First-principles data

r²SCAN run on TaVGe4 (space group C2/m) finished: shear elastic modulus = 122 GPa, Young modulus = 289 GPa, Poisson coefficient = 0.18, theoretical density = 9.43 g cm⁻³, modulus of hydrostatic compression = 153 GPa, universal anisotropy index A^U = 0.77
r2SCAN+U run on Sr6UO8 (space group Fm-3m) finished: shear elastic modulus = 51.1 GPa, Young modulus = 128 GPa, Poisson coefficient = 0.25, theoretical density = 5.43 g cm⁻³, modulus of hydrostatic compression = 85.3 GPa, universal anisotropy index A^U = 0.00